formula & space group & functional & remark & result \\
\hline
LiGdSeS & R3m, No. 160 & r2SCAN shifted to the HSE06 gap & - & calculated optical absorption onset relative to E$_{g}$ 0.63 eV; direct absorption onset at α = 10 μm⁻¹ 3.53 eV; linear absorption coefficient (direct transitions, 589 nm) 0.00 per μm; ideal solar cell efficiency for a 0.5 μm thick absorber with direct absorption only 2.7 % \\
BaLaCuS$_{3}$ & Cmcm, No. 63 & r2SCAN+rVV10 shifted to the HSE06 gap & - & calculated optical absorption onset relative to E$_{g}$ 0.47 eV; direct absorption onset at α = 10 μm⁻¹ 3.87 eV; linear absorption coefficient (direct transitions, 589 nm) 0.00 per μm; ideal solar cell efficiency for a 0.5 μm thick absorber with direct absorption only 6.8 % \\
BaAgSb & I41md & r2SCAN+rVV10 shifted to the HSE06 gap & - & calculated optical absorption onset relative to E$_{g}$ 0.32 eV; direct absorption onset at α = 10 μm⁻¹ 1.61 eV; linear absorption coefficient (direct transitions, 589 nm) 40 per μm; ideal solar cell efficiency for a 0.5 μm thick absorber with direct absorption only 18.4 % \\
Tl$_{3}$AgMg$_{2}$F$_{9}$ & C2/m, No. 12 & r2SCAN shifted to the HSE06 gap & - & calculated optical absorption onset relative to E$_{g}$ 0.02 eV; direct absorption onset at α = 10 μm⁻¹ 4.84 eV; linear absorption coefficient (direct transitions, 589 nm) 0.72 per μm; ideal solar cell efficiency for a 0.5 μm thick absorber with direct absorption only 23.4 % \\
FeTaNbO$_{6}$ & P4$_{2}$nm, No. 102 & r2SCAN+U shifted to the HSE06 gap & - & calculated optical absorption onset relative to E$_{g}$ 0.43 eV; direct absorption onset at α = 10 μm⁻¹ 3.63 eV; linear absorption coefficient (direct transitions, 589 nm) 0.00 per μm; ideal solar cell efficiency for a 0.5 μm thick absorber with direct absorption only 10.6 % \\
Na2Ni2FeO6 & C2/m & r2SCAN+U shifted to the HSE06 gap & - & calculated optical absorption onset relative to E$_{g}$ 0.05 eV; direct absorption onset at α = 10 μm⁻¹ 2.79 eV; linear absorption coefficient (direct transitions, 589 nm) 0.00 per μm; ideal solar cell efficiency for a 0.5 μm thick absorber with direct absorption only 13.7 % \\
Ni$_{2}$P$_{3}$O$_{10}$ & P2$_{1}$/m, No. 11 & r2SCAN+U shifted to the HSE06 gap & - & calculated optical absorption onset relative to E$_{g}$ 0.04 eV; direct absorption onset at α = 10 μm⁻¹ 1.23 eV; linear absorption coefficient (direct transitions, 589 nm) 15 per μm; ideal solar cell efficiency for a 0.5 μm thick absorber with direct absorption only 31.8 % \\
AgGa$_{3}$As$_{2}$Se$_{2}$ & P-4m2, No. 115 & r2SCAN shifted to the HSE06 gap & - & calculated optical absorption onset relative to E$_{g}$ 0.04 eV; direct absorption onset at α = 10 μm⁻¹ 2.68 eV; linear absorption coefficient (direct transitions, 589 nm) 9.3 per μm; ideal solar cell efficiency for a 0.5 μm thick absorber with direct absorption only 28.2 % \\
Ag$_{8}$SiTe$_{6}$ & Pmn2$_{1}$, No. 31 & r2SCAN+rVV10 shifted to the HSE06 gap & - & calculated optical absorption onset relative to E$_{g}$ 0.08 eV; direct absorption onset at α = 10 μm⁻¹ 2.27 eV; linear absorption coefficient (direct transitions, 589 nm) 6.6 per μm; ideal solar cell efficiency for a 0.5 μm thick absorber with direct absorption only 29.6 % \\
C14H10ClN3O4 & P-1 & r2SCAN+rVV10 shifted to the HSE06 gap & - & calculated optical absorption onset relative to E$_{g}$ 0.02 eV; direct absorption onset at α = 10 μm⁻¹ 3.84 eV; linear absorption coefficient (direct transitions, 589 nm) 0.00 per μm; ideal solar cell efficiency for a 0.5 μm thick absorber with direct absorption only 12.5 % \\
KCuHfSeS$_{2}$ & Cmcm, No. 63 & r2SCAN shifted to the HSE06 gap & - & calculated optical absorption onset relative to E$_{g}$ 0.06 eV; direct absorption onset at α = 10 μm⁻¹ 2.85 eV; linear absorption coefficient (direct transitions, 589 nm) 1.2 per μm; ideal solar cell efficiency for a 0.5 μm thick absorber with direct absorption only 25.5 % \\
ErHPo & P-6m2, No. 187 & r2SCAN shifted to the HSE06 gap & 4f levels left out & calculated optical absorption onset relative to E$_{g}$ 0.24 eV; direct absorption onset at α = 10 μm⁻¹ 2.86 eV; linear absorption coefficient (direct transitions, 589 nm) 0.00 per μm; ideal solar cell efficiency for a 0.5 μm thick absorber with direct absorption only 15.5 % \\
In$_{8}$Te$_{12}$S$_{3}$ & C2/c, No. 15 & r2SCAN+rVV10 shifted to the HSE06 gap & - & calculated optical absorption onset relative to E$_{g}$ 0.01 eV; direct absorption onset at α = 10 μm⁻¹ 1.76 eV; linear absorption coefficient (direct transitions, 589 nm) 41 per μm; ideal solar cell efficiency for a 0.5 μm thick absorber with direct absorption only 29.7 % \\
Cs$_{4}$Fe$_{2}$S$_{5}$ & P-1, No. 2 & r2SCAN+rVV10 shifted to the HSE06 gap & - & calculated optical absorption onset relative to E$_{g}$ 0.05 eV; direct absorption onset at α = 10 μm⁻¹ 3.02 eV; linear absorption coefficient (direct transitions, 589 nm) 0.00 per μm; ideal solar cell efficiency for a 0.5 μm thick absorber with direct absorption only 10.1 % \\
Zr2CoIrSb2 & Pm & r2SCAN shifted to the HSE06 gap & - & calculated optical absorption onset relative to E$_{g}$ 0.65 eV; direct absorption onset at α = 10 μm⁻¹ 2.41 eV; linear absorption coefficient (direct transitions, 589 nm) 1.4 per μm; ideal solar cell efficiency for a 0.5 μm thick absorber with direct absorption only 15.0 % \\
Tl$_{3}$BS$_{3}$ & P2$_{1}$/m, No. 11 & r2SCAN shifted to the HSE06 gap & - & calculated optical absorption onset relative to E$_{g}$ 0.39 eV; direct absorption onset at α = 10 μm⁻¹ 2.75 eV; linear absorption coefficient (direct transitions, 589 nm) 0.53 per μm; ideal solar cell efficiency for a 0.5 μm thick absorber with direct absorption only 14.9 % \\
LaTmS$_{3}$ & Pnma, No. 62 & r2SCAN shifted to the HSE06 gap & 4f levels left out & calculated optical absorption onset relative to E$_{g}$ 0.90 eV; direct absorption onset at α = 10 μm⁻¹ 3.53 eV; linear absorption coefficient (direct transitions, 589 nm) 0.21 per μm; ideal solar cell efficiency for a 0.5 μm thick absorber with direct absorption only 10.0 % \\
La$_{2}$YbS$_{4}$ & I-42d, No. 122 & r2SCAN shifted to the HSE06 gap & - & calculated optical absorption onset relative to E$_{g}$ 0.03 eV; direct absorption onset at α = 10 μm⁻¹ 2.03 eV; linear absorption coefficient (direct transitions, 589 nm) 15 per μm; ideal solar cell efficiency for a 0.5 μm thick absorber with direct absorption only 27.4 % \\
CaFeTi$_{2}$O$_{6}$ & P4$_{2}$/nmc, No. 137 & r2SCAN+U shifted to the HSE06 gap & - & calculated optical absorption onset relative to E$_{g}$ 0.52 eV; direct absorption onset at α = 10 μm⁻¹ 3.61 eV; linear absorption coefficient (direct transitions, 589 nm) 0.46 per μm; ideal solar cell efficiency for a 0.5 μm thick absorber with direct absorption only 14.4 % \\
KMg(SO$_{4}$)$_{2}$ & P-1, No. 2 & r2SCAN shifted to the HSE06 gap & - & calculated optical absorption onset relative to E$_{g}$ 0.06 eV; direct absorption onset at α = 10 μm⁻¹ 0.91 eV; linear absorption coefficient (direct transitions, 589 nm) 0.00 per μm; ideal solar cell efficiency for a 0.5 μm thick absorber with direct absorption only 16.7 % \\
YSc$_{2}$N$_{3}$ & Immm, No. 71 & r2SCAN shifted to the HSE06 gap & - & calculated optical absorption onset relative to E$_{g}$ 0.63 eV; direct absorption onset at α = 10 μm⁻¹ 1.87 eV; linear absorption coefficient (direct transitions, 589 nm) 16 per μm; ideal solar cell efficiency for a 0.5 μm thick absorber with direct absorption only 15.3 % \\
Sc$_{2}$CrNpO$_{8}$ & Cmmm, No. 65 & r2SCAN shifted to the HSE06 gap & - & calculated optical absorption onset relative to E$_{g}$ 0.41 eV; direct absorption onset at α = 10 μm⁻¹ 3.42 eV; linear absorption coefficient (direct transitions, 589 nm) 0.00 per μm; ideal solar cell efficiency for a 0.5 μm thick absorber with direct absorption only 6.2 % \\
Rb$_{2}$TlUCl$_{8}$ & P2/m, No. 10 & r2SCAN+U shifted to the HSE06 gap & - & calculated optical absorption onset relative to E$_{g}$ 0.07 eV; direct absorption onset at α = 10 μm⁻¹ 3.81 eV; linear absorption coefficient (direct transitions, 589 nm) 1.4 per μm; ideal solar cell efficiency for a 0.5 μm thick absorber with direct absorption only 23.6 % \\
RaAsH & R3m, No. 160 & r2SCAN+rVV10 shifted to the HSE06 gap & - & calculated optical absorption onset relative to E$_{g}$ 0.39 eV; direct absorption onset at α = 10 μm⁻¹ 2.28 eV; linear absorption coefficient (direct transitions, 589 nm) 7.2 per μm; ideal solar cell efficiency for a 0.5 μm thick absorber with direct absorption only 18.6 % \\
ScGa$_{2}$AlS$_{6}$ & C2/c, No. 15 & r2SCAN shifted to the HSE06 gap & - & calculated optical absorption onset relative to E$_{g}$ 0.35 eV; direct absorption onset at α = 10 μm⁻¹ 3.63 eV; linear absorption coefficient (direct transitions, 589 nm) 0.00 per μm; ideal solar cell efficiency for a 0.5 μm thick absorber with direct absorption only 8.3 % \\
Mn12O7F17 & P1 & r2SCAN+U shifted to the HSE06 gap & - & calculated optical absorption onset relative to E$_{g}$ 0.15 eV; direct absorption onset at α = 10 μm⁻¹ 1.34 eV; ideal solar cell efficiency for a 0.5 μm thick absorber with direct absorption only 28.8 % \\
TiRhSn & Cm, No. 8 & r2SCAN shifted to the HSE06 gap & - & calculated optical absorption onset relative to E$_{g}$ 0.39 eV; direct absorption onset at α = 10 μm⁻¹ 1.28 eV; linear absorption coefficient (direct transitions, 589 nm) 57 per μm; ideal solar cell efficiency for a 0.5 μm thick absorber with direct absorption only 17.9 % \\
C$_{20}$H$_{24}$N$_{2}$O$_{6}$ & P-1, No. 2 & r2SCAN+rVV10 shifted to the HSE06 gap & - & calculated optical absorption onset relative to E$_{g}$ 0.08 eV; direct absorption onset at α = 10 μm⁻¹ 2.95 eV; linear absorption coefficient (direct transitions, 589 nm) 0.00 per μm; ideal solar cell efficiency for a 0.5 μm thick absorber with direct absorption only 4.7 % \\
Sr$_{3}$TeS$_{2}$ & P-3m1, No. 164 & r2SCAN+rVV10 shifted to the HSE06 gap & - & calculated optical absorption onset relative to E$_{g}$ 0.66 eV; direct absorption onset at α = 10 μm⁻¹ 3.66 eV; linear absorption coefficient (direct transitions, 589 nm) 0.00 per μm; ideal solar cell efficiency for a 0.5 μm thick absorber with direct absorption only 3.5 % \\
Ba$_{3}$Bi$_{2}$O$_{6}$ & I4/mmm, No. 139 & r2SCAN shifted to the HSE06 gap & - & calculated optical absorption onset relative to E$_{g}$ 0.61 eV; direct absorption onset at α = 10 μm⁻¹ 2.91 eV; linear absorption coefficient (direct transitions, 589 nm) 4.3 per μm; ideal solar cell efficiency for a 0.5 μm thick absorber with direct absorption only 16.2 % \\
tin(II) oxide carbodiimide (Sn$_{2}$O(CN$_{2}$)) & Pccn, No. 56 & r2SCAN shifted to the HSE06 gap & - & calculated optical absorption onset relative to E$_{g}$ 0.37 eV; direct absorption onset at α = 10 μm⁻¹ 2.99 eV; linear absorption coefficient (direct transitions, 589 nm) 0.00 per μm; ideal solar cell efficiency for a 0.5 μm thick absorber with direct absorption only 12.0 % \\
BaRhSbO6 & P312 & r2SCAN shifted to the HSE06 gap & - & calculated optical absorption onset relative to E$_{g}$ 0.03 eV; direct absorption onset at α = 10 μm⁻¹ 1.74 eV; ideal solar cell efficiency for a 0.5 μm thick absorber with direct absorption only 27.7 % \\